LDA predicts that triclinic ordered Sr3Al2As0.5P3.5 (P1) (remark: doubtful: it includes the strain energy of another functional's geometry) has a mixing enthalpy with respect to C2/c Sr3Al2P4 and C2/c Sr3Al2As4 of -3.143 meV per atom.